Calculated properties

titanium nitride (space group Fm-3m, No. 225), one O atom captured by the N monovacancy, O coordinated by 6 Ti by r²SCAN => nearest O–Ti separation 2.21 Å, O–vacancy distance (vacancy on the nearest ideal N site) 0.00 Å